Simulation summary

At the r2SCAN+rVV10 level, a single Ti adatom on Ta(110) under 1.5% of biaxial compression (remark: functionals disagree on its spin) shows a distance to the nearest Ta atom (at its lowest site) of 2.64 Å, a height above the clean surface's outermost atom (at its lowest site) of 2.00 Å, a Bader charge (at its lowest site) of 0.56 e and a magnitude of its Hirshfeld spin moment (at its lowest site) of 1.64 μB.